DFT results

## TaYMgBaO6 in F-43m
sX-LDA results
calculated smallest valence-to-conduction band gap at the same k-point: 4.316 eV

## C14H24N2NiO15P4 in C2/c
HSE06 hybrid DFT results
largest local magnetic moment (spin contribution): 1.741 μB

## CuCaTe2 in P4/mmm
r2SCAN meta-GGA results
optical reflectance for 589 nm light: 21.54 %
refractive index at 589 nm: 2.251
extinction coefficient k at 589 nm: 0.952
refractive index at 193 nm: 1.992
extinction coefficient k at 193 nm: 1.926

## InB4N3P2 in R3m
PET-MAD-S 1.6 (machine-learned potential) results
E_form: -0.17 eV atom⁻¹

## Ag2Au5Mn in I4/mmm
DFT (PBEsol) results
remark: without LO-TO splitting
highest-frequency Γ mode without LO–TO splitting: 174 cm^-1

## Ni3Co4Pt in Pmm2, (010) plane strained biaxially by -1%
DFT (PBEsol) results
magnetization M: 1.12 μ_B/atom

## W5Ta2 in R-3m
OFR2 results
E_form: -0.10 eV atom⁻¹

## CdAg2STe in P3m1, lattice fixed to that of Na2CdSTe
DFT-LDA results
density of states N(E) averaged over approximately E_F ± 0.2 eV: 0.077 states/eV per atom

## Fe13Ge3 in Pm-3m, +1.5% uniaxial strain along [110]
r2SCAN meta-GGA results
magnetization M: 2.09 μ_B/atom

## CdSr2H6 in P-3m1, lattice fixed to that of Sr2MgH6
HSE06 hybrid DFT results
calculated bandgap energy: 1.89 eV

## monostrontium ruthenate in P6_3mc, 15 GPa
WC results
density of states N(E) averaged over approximately E_F ± 0.2 eV: 0.678 states/eV per atom

## EuCu4P3 in P4/mmm
r2SCAN meta-GGA results
C13: 81.72 GPa
C33: 174.0 GPa
C44: 68.80 GPa
largest local magnetic moment (spin contribution): 6.760 μB
Poisson's ratio (Voigt–Reuss–Hill average): 0.279
longitudinal sound speed in the polycrystalline material: 5.201 km/s

## MoV2Se8 in Cmm2
LAK results
calculated bandgap energy: 0.00 eV

## skippenite (Bi2Se2Te)
rVV10 results
G_VRH: 21.08 GPa
Young's modulus (Voigt–Reuss–Hill average): 53.27 GPa
relative energy E_rel (reference: Pm structure): 9.28 meV atom⁻¹
Poisson's ratio (Voigt–Reuss–Hill average): 0.264

## GaRh6Nb in P4/mmm
WC results
density of states N(E) averaged over approximately E_F ± 0.2 eV: 0.727 states/eV per atom

## α-manganous sulfate, sheared by +1.5% between the [010] and [100] axes
DFT (PBEsol) results
average electron effective mass: 1.73 m_e

## MgBaAsH in P4/nmm
SCAN+rVV10 results
E_form: -0.97 eV atom⁻¹

## Nb2TiC2 in P4/mbm
PET-OMat-S (machine-learned potential) results
volume: 11.8 Å³/atom

## KLaSeTe in R3m
BLYP results
E_form: -1.77 eV atom⁻¹

## Na2H11PO8 in Pmn21, -1.5% uniaxial strain along [100]
r2SCAN+D3(BJ) results
remark: without LO-TO splitting
highest-frequency Γ mode without LO–TO splitting: 3593 cm^-1

## LuSnO in P4/nmm
WC results
density of states N(E) averaged over approximately E_F ± 0.2 eV: 0.195 states/eV per atom

## Y2NiZnO6 in C2/m
vdW-DF3-opt2 results
volume: 10.8 Å³/atom

## Nb2Ta2Ti2C3 in C2/m, (001) plane strained biaxially by +0.75%
DFT (PBEsol) results
density of states N(E) averaged over approximately E_F ± 0.2 eV: 0.502 states/eV per atom
ΔE vs. the undeformed cell: 1.891 meV atom⁻¹
average of the two in-plane principal stresses (tension taken as positive): 2.984 GPa

## Sb2STe2 in Cm, at 1.5 GPa
r2SCAN+D3(BJ) results
longest center-to-vertex distance in the Te coordination polyhedron: 3.266 angstrom
volumetric change: -5.751 %